Calculated properties

Crystal & Space group & Case & Theory & Remark & Result \\
\hline
gaseous OsOF & - & name: fluorooxoosmium & binary-encounter-Bethe (BEB) theory on G0W0 levels//ωB97X-D3(BJ) & not checked against measurements & ionization rate constant K_iz for Maxwellian electrons at T_e = 2 eV 2.9e-16 m³/s; ionization rate constant K_iz for Maxwellian electrons at T_e = 3 eV 2.1e-15 m³/s; ionization rate constant K_iz for Maxwellian electrons at T_e = 5 eV 1.2e-14 m³/s; ionization rate constant K_iz for Maxwellian electrons at T_e = 10 eV 5.9e-14 m³/s \\
the reaction Ru(chd)(CO)3* → Ru(CO)3* + chd* on Al-terminated RuAl(100) precovered with 22.3 Ru per nm² & - & 1.61 nm² cell, chd: 1,3-cyclohexadiene & harmonic transition-state theory on optB88-vdW//rev-vdW-DF2 & the same calculation in rev-vdW-DF2 missed its lab check on clean surfaces' barriers; the surface itself rearranges; the layer rearranges into a higher form than its reference, and a lower one may exist; an adsorbate's ring lies on the surface, and has nearly left its metal; it may split as it lands; the barrier may be too high, as the path starts above the reactants' lowest state; the program warned about an electronic state; the search may have missed a lower arrangement of the layer; may be too fast, as any rise to the separated fragments isn't counted & log₁₀ of the forward rate constant k_f (s⁻¹) at 200 °C 8.9; log₁₀ of the forward rate constant k_f (s⁻¹) at 300 °C 9.6; log₁₀ of the forward rate constant k_f (s⁻¹) at 400 °C 10.2 \\
isolated Hf adatom at the B-type step (triangular microfacet) on Ti(0001) & - & - & transition-state theory on PBEsol & the same calculation in r2SCAN+rVV10 missed its lab check on barriers; the adatom is metastable, as it's lower once it enters or rearranges the surface & hopping rate per path for step descent at 25 °C 1.5e-14 s⁻¹; hopping rate per path for step descent at 100 °C 2.3e-09 s⁻¹; hopping rate per path for step descent at 250 °C 0.0020 s⁻¹; hopping rate per path for step descent at 400 °C 3.9 s⁻¹ \\
amorphous Ga-Zn oxide (Ga:Zn = 1:5) & - & O atom (neighbours Ga at 1.85 Å (which has 4 O), Zn at 1.95 Å (4 O), Zn at 1.98 Å (4 O), Zn at 2.29 Å (5 O)), defect-free, quenched sample 6, 1 eV broadening, energy scale calibrated to ZnO's measured peak & r²SCAN with a full core hole & such values missed their lab check; a learned potential made the glass & O K-edge XANES onset energy at σ = 0.25 Mb 532.50 eV; normalized first moment of the O K-edge XAS spectrum over 528–548 eV 538.47 eV; O K-edge NEXAFS peak position (1st of 3) 535.2 eV; energy position of oxygen K-edge XANES peak 2 of 3 537.7 eV; energy of the 3rd of 3 peaks in the O K-edge XAS spectrum 543.2 eV \\
the sublimation Ga2(NHtBu)2Cl4(s) → Ga2(NHtBu)2Cl4(g) & - & molecular crystal, space group P21/c, 2 formula units per primitive cell & rev-vdW-DF2 & this method missed its lab check on differences between like compounds & zero-point energy difference (gas − solid) -1.5 kJ/mol \\
4H-SiC & P6_3mc, #186 & Si(C)–Mg(Si) center, 4H polytype, charge 0, on the Si site with 4 C at 1.88 to 1.89 Å and the C site with 4 Si at 1.89 Å, atom: Mg with 4 C at 2.02 to 2.25 Å and 4 Si at 2.44 to 2.55 Å, part of the defect & HSE06 ΔSCF on r²SCAN geometries & such values missed their lab check, which had only other elements; the frozen core may make Mg's shifts 10 to 20% too large & ΔE_B(Mg 2p) relative to Mg_Si (q = -2) 1.54 eV \\
clean (10-10)-oriented GaN with a lone magnesium atom in the closest of the like top-layer sites not bonded to the reaction site & - & reaction NH3(g) → NH2* + H* (dissociative adsorption; NH2 goes to the Ga atom and H to the N atom) at two bonded surface atoms (bare Ga and bare N), A = 1.32 nm² per surface cell & HSE06-D3(BJ)//r²SCAN+rVV10 & not checked against measurements & reaction energy relative to the separated reactants -2.35 eV \\
Si-C bond-breaking step in wet etching of low-k SiCOH (modeled by the Si(OH)3-CH3 cluster) by aqueous OH⁻ & - & no further explicit waters, etchant at 1 mol/L, associative path & DLPNO-CCSD(T)/CBS//B3LYP-D4 plus ωB97M-V/SMD solvation & this method missed its lab check; with so few waters the separated reactants lie too high, so the etchant seems too reactive & ΔG of the reactant complex vs. separated reactants (25 °C) -44.1 kJ/mol; Gibbs free energy change at 25 °C from the separated reactants to transition state 1 (Si-O bond-forming step) 15.9 kJ/mol; free energy ΔG of the reaction intermediate referenced to infinitely separated reactants (adduct, 25 °C) -11.3 kJ/mol; G(TS2) − ΣG(isolated reactants) for Si–C bond breaking with H transfer at 25 °C 70.1 kJ/mol; ΔG_PC relative to isolated reactants (T = 25 °C) -130.5 kJ/mol \\
reaction Ir(C2H4)2(Cp)* → Ir(cyclo[CCHCHCHCH])(C2H4)2* + H* on Ir(111) precovered with 1.9 (Cp) per nm² & - & in-plane cell area 1.61 nm² & harmonic transition-state theory on r²SCAN+rVV10//rev-vdW-DF2 & the same calculation in rev-vdW-DF2 missed its lab check on clean surfaces' barriers; the layer has a lower arrangement that the search missed; the barrier may be too high, as the path starts above the reactants' lowest state; any barrier to entering the layer is left out; may be too fast, as any rise to the separated fragments isn't counted & log₁₀ of the reaction probability per gas-surface collision at 300 °C, without blocking by the layer 0.0 \\
amorphous In-Ga-Zn-O (In:Ga:Zn = 1:4:1) & - & O atom (bonded to 3 Ga; 3.07 Å from the defect) at an O vacancy (charge +2; the missing O was bonded to 1 In and 2 Ga; nearest metals Ga at 2.1 Å, In at 2.1 Å, Ga at 2.6 Å, Ga at 3.0 Å and In at 3.5 Å) & LAK on r²SCAN geometries & such values missed their lab check; a learned potential made the glass & oxygen-17 quadrupolar coupling C_Q 6.37 MHz \\
a Ga dangling bond (backed by three N) with Mg in place of the Ga near the interface of Si3N4 on the polar faces of Al0.25Ga0.75N & - & 0.6 Å into the Al0.25Ga0.75N from interface 1, the metal face, (0001), of Al0.25Ga0.75N against Si3N4 & r2SCAN & one site in one model; not checked against measurements & passivation reaction energy (negative if exothermic) exchanging atoms with hcp Mg and α-Ga (Fermi level at mid-gap of Al0.25Ga0.75N) -0.99 eV \\
low-cristobalite SiO2 (101) facet terminated by single silanols at 4.9/nm² & - & O atom (bonded to C and Al; accepting an H bond from O; one of 2 alike) of intact adsorbed Al(OEt)3, surface coverage 0.61 nm⁻² & r²SCAN ΔSCF on r²SCAN+rVV10 geometries & not checked against measurements & core-level O 1s binding-energy shift (relative to O bonded to C and Al in gaseous Al(OEt)3) -0.43 eV; initial-state part of the O 1s shift (relative to O bonded to C and Al in gaseous Al(OEt)3) 0.28 eV; final-state (screening) part of the O 1s shift (relative to O bonded to C and Al in gaseous Al(OEt)3) -0.71 eV \\